| Compound | Functional | Remark | ΔE of reaction with adsorbates at infinite separation [eV] |
|---|---|---|---|
| RuCl2(CO)3* + Si(CH3)3* → RuCl(CO)3* + SiCl(CH3)3* on Ru(0001) | RPBE//rev-vdW-DF2 | this method puts whole depositions too far uphill | -0.11 |
| reaction MoCpN(CO)* → MoN(CO)* + (Cp)* on Mo(110) | RPBE//rev-vdW-DF2 | this method puts whole depositions too far uphill | 0.67 |